- amorphous InGaZnO4 (a-InGaZnO4), O atom (bonded to 1 In, 1 Ga and 1 Zn; 2.98 Å from the defect) at an O vacancy holding one H (charge -1; as H on metal; the missing O was bonded to 1 In, 2 Ga and 1 Zn; nearest metals Ga at 2.0 Å, Zn at 2.0 Å, Ga at 2.2 Å, In at 2.4 Å and Zn at 3.3 Å): r2SCAN meta-GGA (remark: such values missed their lab check; a learned potential made the glass; it may ionize in a larger cell; metals trap two of the electrons, and in HSE06 such forms are almost never as stable as charge +1) ¹⁷O quadrupole coupling constant (C_Q) 4.42 MHz, electric field gradient asymmetry parameter 0.57
- amorphous indium gallium zinc oxide with an atomic ratio of In:Ga:Zn = 4:2:3, O atom (bonded to 2 In and 1 Zn at 1.94 to 2.16 Å), defect-free, melt-quenched sample 1: r2SCAN meta-GGA (remark: such values missed their lab check; a learned potential made the glass; the sign means little, as η is near 1) ¹⁷O quadrupole coupling constant (C_Q) 3.00 MHz, electric field gradient asymmetry parameter 0.92
- amorphous In-Ga-Zn oxide (In:Ga:Zn = 2:2:1), O atom (bonded to 2 In and 1 Ga; 1.85 Å from the defect) at interstitial H (charge +1; as a hydroxyl; nearest metals Ga at 2.4 Å, Ga at 2.4 Å, In at 2.9 Å, In at 3.1 Å and Ga at 3.1 Å): LAK on r2SCAN geometries (remark: such values missed their lab check; a learned potential made the glass) ¹⁷O quadrupole coupling constant (C_Q) 3.29 MHz
- amorphous indium gallium zinc oxide with an atomic ratio of In:Ga:Zn = 2:1:3, O atom (bonded to 3 In and 1 Zn; 2.86 Å from the defect) at an O vacancy holding two H (charge +2; as one H on metal and a hydroxyl; the missing O was bonded to 1 In and 2 Zn; nearest metals Zn at 1.9 Å, In at 2.2 Å, Zn at 2.4 Å, In at 3.1 Å and Zn at 3.6 Å): r2SCAN meta-GGA (remark: such values missed their lab check; a learned potential made the glass) ¹⁷O quadrupole coupling constant (C_Q) 3.55 MHz, electric field gradient asymmetry parameter 0.24
- amorphous In-Ga-Zn oxide (In:Ga:Zn = 1:1:2), O atom (bonded to 1 In and 2 Ga; 2.73 Å from the defect) at an O vacancy holding one H (charge +1; as H on metal; the missing O was bonded to 1 In, 1 Ga and 2 Zn; nearest metals Zn at 1.9 Å, Ga at 1.9 Å, In at 2.2 Å, Zn at 2.4 Å and In at 3.4 Å): r2SCAN meta-GGA (remark: such values missed their lab check; a learned potential made the glass) ¹⁷O quadrupole coupling constant (C_Q) 4.89 MHz, electric field gradient asymmetry parameter 0.80
- amorphous indium gallium zinc oxide with an atomic ratio of In:Ga:Zn = 1:1:4, O atom (bonded to 1 In and 3 Zn; 3.59 Å from the defect) at an O vacancy (charge +2; the missing O was bonded to 1 In and 3 Zn; nearest metals Zn at 2.4 Å, Zn at 2.4 Å, Zn at 2.4 Å, In at 2.6 Å and Zn at 3.1 Å): LAK on r2SCAN geometries (remark: such values missed their lab check; a learned potential made the glass; includes a lasting rearrangement of the glass) ¹⁷O quadrupole coupling constant (C_Q) -2.76 MHz
- non-crystalline Ga-Zn oxide of metal composition Ga:Zn = 5:1, O atom (bonded to 2 Ga and 1 Zn at 1.85 to 2.02 Å), defect-free, melt-quenched sample 1: LAK on r2SCAN geometries (remark: such values missed their lab check; a learned potential made the glass) ¹⁷O quadrupole coupling constant (C_Q) 5.61 MHz
- amorphous In-Ga-Zn oxide (In:Ga:Zn = 1:2:1), O atom (bonded to 1 In, 1 Ga and 1 Zn; to 1 In, 1 Ga and 2 Zn without the defect; 3.55 Å from the defect) at interstitial H (charge +1; as a hydroxyl; nearest metals Ga at 2.4 Å, Ga at 2.4 Å, Zn at 2.4 Å, Ga at 2.7 Å and Zn at 2.8 Å): LAK on r2SCAN geometries (remark: such values missed their lab check; a learned potential made the glass) ¹⁷O quadrupole coupling constant (C_Q) 3.98 MHz
- amorphous indium gallium zinc oxide with an atomic ratio of In:Ga:Zn = 1:3:2, O atom (bonded to 2 Ga and 1 Zn; 3.09 Å from the defect) at interstitial H (charge -1; as a hydroxyl; nearest metals Zn at 2.6 Å, Ga at 2.6 Å, Ga at 2.7 Å, In at 3.3 Å and In at 3.3 Å): HSE06 on r2SCAN geometries (remark: such values missed their lab check; a learned potential made the glass; metals trap two of the electrons, and in HSE06 such forms are almost never as stable as charge +1) ¹⁷O quadrupole coupling constant (C_Q) 5.26 MHz
- non-crystalline In-Zn oxide of metal composition In:Zn = 1:1, O atom (bonded to 1 In and 3 Zn at 1.96 to 2.12 Å), defect-free, melt-quenched sample 1: r2SCAN with semicore states (remark: such values missed their lab check; a learned potential made the glass; the sign means little, as η is near 1) ¹⁷O quadrupole coupling constant (C_Q) -2.56 MHz
- amorphous indium gallium zinc oxide with an atomic ratio of In:Ga:Zn = 4:1:1, O atom (bonded to 2 In and 1 Ga; 3.80 Å from the defect) at interstitial H (charge +1; as a hydroxyl; nearest metals Ga at 2.4 Å, In at 2.7 Å, In at 2.7 Å, Ga at 2.9 Å and Ga at 3.1 Å): HSE06 on r2SCAN geometries (remark: such values missed their lab check; a learned potential made the glass) ¹⁷O quadrupole coupling constant (C_Q) 5.34 MHz
- non-crystalline Ga-Zn oxide of metal composition Ga:Zn = 1:1, O atom (bonded to 1 Ga and 2 Zn at 1.83 to 1.97 Å) (the higher in coupling of 2 such), defect-free, melt-quenched sample 1: HSE06 on r2SCAN geometries (remark: such values missed their lab check; a learned potential made the glass) ¹⁷O quadrupole coupling constant (C_Q) 4.22 MHz
- amorphous In-Zn oxide (In:Zn = 1:2), O atom (bonded to 1 In and 3 Zn; 3.88 Å from the defect) at an O vacancy holding one H (charge -1; as H on metal; the missing O was bonded to 1 In and 2 Zn; nearest metals Zn at 1.8 Å, Zn at 2.0 Å, In at 2.2 Å, In at 3.2 Å and Zn at 3.3 Å): r2SCAN meta-GGA (remark: such values missed their lab check; a learned potential made the glass; it may ionize in a larger cell; metals trap two of the electrons, and in HSE06 such forms are almost never as stable as charge +1) ¹⁷O quadrupole coupling constant (C_Q) -1.75 MHz, electric field gradient asymmetry parameter 0.28
- amorphous indium gallium zinc oxide with an atomic ratio of In:Ga:Zn = 2:1:1, O atom (bonded to 1 In and 2 Ga; 3.80 Å from the defect) at interstitial H (charge -1; as a hydroxyl; nearest metals Zn at 2.1 Å, Zn at 2.3 Å, Ga at 2.3 Å, In at 2.7 Å and In at 3.0 Å): LAK on r2SCAN geometries (remark: such values missed their lab check; a learned potential made the glass; it may ionize in a larger cell; metals trap two of the electrons, and in HSE06 such forms are almost never as stable as charge +1) ¹⁷O quadrupole coupling constant (C_Q) 5.48 MHz
- amorphous In-Ga-Zn oxide (In:Ga:Zn = 1:3:6), O atom (bonded to 1 In, 1 Ga and 2 Zn; 2.76 Å from the defect) at an O vacancy holding one H (charge +1; as H on metal; the missing O was bonded to 1 In, 1 Ga and 2 Zn; nearest metals Ga at 1.9 Å, Zn at 2.0 Å, Zn at 2.4 Å, In at 2.8 Å and Zn at 3.6 Å): HSE06 on r2SCAN geometries (remark: such values missed their lab check; a learned potential made the glass) ¹⁷O quadrupole coupling constant (C_Q) -2.49 MHz